DFT results

amorphous InGaZnO4 of low density (4.75 g/cm³), O atom (bonded to 1 In, 1 Ga and 1 Zn at 1.78 to 2.07 Å), defect-free, quenched sample 3
functional: r2SCAN with semicore states
remark: such values missed their lab check; a learned potential made the glass; the sign means little, as η is near 1
NQCC C_Q for ¹⁷O: 4.75 MHz

amorphous InGaZnO_x (In/Ga/Zn molar ratio 2/1/1), O atom (bonded to 4 In; 2.93 Å from the defect) at interstitial H (charge -1; as a hydroxyl; nearest metals Zn at 2.3 Å, In at 2.6 Å, In at 2.7 Å, In at 3.0 Å and In at 3.0 Å)
functional: DFT (r2SCAN)
remark: such values missed their lab check; a learned potential made the glass; it may ionize in a larger cell; metals trap two of the electrons, and in HSE06 such forms are almost never as stable as charge +1
NQCC C_Q for ¹⁷O: -3.04 MHz
EFG tensor asymmetry: 0.34

amorphous InGaZnO_x (In/Ga/Zn molar ratio 4/2/3), O atom (neighbours Ga at 1.90 Å (which has 4 O), Ga at 1.99 Å (4 O), In at 2.19 Å (5 O), In at 2.54 Å (5 O); 2.11 Å from the defect) at an O vacancy (charge +2; the missing O was bonded to 3 In; nearest metals In at 2.3 Å, In at 2.4 Å, In at 2.7 Å, Ga at 3.0 Å and Zn at 3.1 Å)
functional: HSE06 on r2SCAN geometries
remark: such values missed their lab check; a learned potential made the glass; includes a lasting rearrangement of the glass; the sign means little, as η is near 1
NQCC C_Q for ¹⁷O: -3.01 MHz
EFG tensor asymmetry: 0.90

amorphous Ga2O3, O atom (bonded to 3 Ga; 1.57 Å from the defect) at interstitial H (charge +1; as a hydroxyl; nearest metals Ga at 2.4 Å, Ga at 2.5 Å, Ga at 2.6 Å, Ga at 2.6 Å and Ga at 2.7 Å)
functional: DFT (r2SCAN)
remark: such values missed their lab check; a learned potential made the glass
NQCC C_Q for ¹⁷O: 4.54 MHz
EFG tensor asymmetry: 0.49

amorphous InGaZnO_x (In/Ga/Zn molar ratio 2/1/2), O atom (bonded to 2 Ga and 1 Zn; to 1 In and 2 Ga without the defect; 3.18 Å from the defect) at an O vacancy holding one H (charge -1; as H on metal; the missing O was bonded to 2 In and 2 Zn; nearest metals In at 2.2 Å, In at 2.2 Å, Zn at 2.5 Å, Zn at 2.9 Å and Zn at 3.0 Å)
functional: LAK on r2SCAN geometries
remark: such values missed their lab check; a learned potential made the glass; it may ionize in a larger cell; metals trap two of the electrons, and in HSE06 such forms are almost never as stable as charge +1; includes a lasting rearrangement of the glass
NQCC C_Q for ¹⁷O: 4.05 MHz

amorphous In2O3, O atom (bonded to 4 In; 2.80 Å from the defect) at an O vacancy holding two H (charge 0; as two H on metals; the missing O was bonded to 4 In; nearest metals In at 2.1 Å, In at 2.4 Å, In at 2.7 Å, In at 2.8 Å and In at 3.5 Å)
functional: LAK on r2SCAN geometries
remark: such values missed their lab check; a learned potential made the glass; includes a lasting rearrangement of the glass
NQCC C_Q for ¹⁷O: -2.28 MHz

amorphous In-Zn-O with In:Zn = 1:1, O atom (bonded to 1 In and 2 Zn; 2.70 Å from the defect) at interstitial H (charge -1; as H on metal; nearest metals Zn at 1.6 Å, Zn at 1.8 Å, In at 2.6 Å, In at 2.8 Å and Zn at 3.2 Å)
functional: HSE06 on r2SCAN geometries
remark: such values missed their lab check; a learned potential made the glass; usually not the lowest form at this charge; includes a lasting rearrangement of the glass
NQCC C_Q for ¹⁷O: 4.21 MHz

amorphous InGaZnO_x (In/Ga/Zn molar ratio 1/3/6), O atom (bonded to 1 In, 1 Ga and 1 Zn; 1.53 Å from the defect) at an O vacancy (charge +2; the missing O was bonded to 1 In and 3 Zn; nearest metals Zn at 2.2 Å, In at 2.4 Å, Zn at 2.8 Å, Ga at 3.0 Å and Zn at 3.0 Å)
functional: DFT (r2SCAN)
remark: such values missed their lab check; a learned potential made the glass
NQCC C_Q for ¹⁷O: 4.68 MHz
EFG tensor asymmetry: 0.63

amorphous In-Ga-Zn oxide (In:Ga:Zn = 3:1:2), O atom (bonded to 3 Ga; 2.70 Å from the defect) at an O vacancy holding one H (charge -1; as H on metal; the missing O was bonded to 2 In and 1 Ga; nearest metals Ga at 1.8 Å, In at 2.2 Å, In at 2.4 Å, Ga at 3.4 Å and Zn at 3.5 Å)
functional: HSE06 on r2SCAN geometries
remark: such values missed their lab check; a learned potential made the glass; it may ionize in a larger cell; metals trap two of the electrons, and in HSE06 such forms are almost never as stable as charge +1
NQCC C_Q for ¹⁷O: 6.00 MHz

amorphous In-Ga-Zn oxide (In:Ga:Zn = 1:1:4), O atom (bonded to 2 Ga and 2 Zn; 2.70 Å from the defect) at an O vacancy holding two H (charge +2; as one H on metal and a hydroxyl; the missing O was bonded to 2 Ga and 1 Zn; nearest metals Ga at 1.8 Å, Zn at 1.9 Å, Ga at 2.0 Å, Ga at 3.2 Å and Ga at 3.4 Å)
functional: LAK on r2SCAN geometries
remark: such values missed their lab check; a learned potential made the glass
NQCC C_Q for ¹⁷O: 3.90 MHz

amorphous In-Ga-O with In:Ga = 2:1, O atom (bonded to 3 In and 1 Ga; to 4 In without the defect; 2.70 Å from the defect) at interstitial H (charge -1; as H on metal; nearest metals In at 1.9 Å, In at 1.9 Å, In at 2.8 Å, In at 3.0 Å and In at 3.3 Å)
functional: HSE06 on r2SCAN geometries
remark: such values missed their lab check; a learned potential made the glass; usually not the lowest form at this charge; includes a lasting rearrangement of the glass
NQCC C_Q for ¹⁷O: -1.90 MHz

amorphous InGaZnO_x (In/Ga/Zn molar ratio 1/2/1), O atom (bonded to 1 In, 1 Ga and 1 Zn; 3.72 Å from the defect) at an O vacancy (charge +2; the missing O was bonded to 1 In and 2 Ga; nearest metals In at 1.8 Å, Ga at 1.9 Å, Ga at 2.2 Å, Ga at 3.5 Å and Zn at 3.7 Å)
functional: HSE06 on r2SCAN geometries
remark: such values missed their lab check; a learned potential made the glass; includes a lasting rearrangement of the glass
NQCC C_Q for ¹⁷O: 5.19 MHz